Simulation summary

compound & space group & case & functional & theoretical Eg [eV] & observed \\
\hline
CoNiCuAl3 & Amm2 & - & HSEsol & 0.0 & - \\
W₃VSi₂C₆ & P3m1, trigonal & at 10 GPa & HSE & 0.0 & - \\
MnInSi & Pmmm & - & HSE & 0.0 & - \\
CdIn2SnO6 & R-3 & - & HSE & 2.5 & - \\
WO3 & P21/c & - & HSE & 3.0 & WO3 (phase not stated): band gap 2.6 eV (direct) \\
BaMgAl₃ & I4̄m2, tetragonal & - & OFR2 & 0.0 & - \\
HfSn₃SSe₇ & P3m1, trigonal & -2.4% isotropic strain within the (0001) plane & r2SCAN+D3(BJ) & 0.5 & - \\
Mg2STe & R3m & +4.5% biaxial strain in the (0001) plane, other dimensions held & HSE12 & 2.6 & - \\